A 2D sheet of tantalum disulfide was studied in BLYP, where its work function equals 5.64 eV. A sheet of MoSnS4 was studied in rVV10, where its work function equals 5.87 eV. A 2D sheet of BrClFe (in the CuBrCl lattice) was studied in PBE, where its work function equals 5.39 eV. Within PBEsol, a 2D sheet of indium(III) telluride is found to have a work function of 5.34 eV.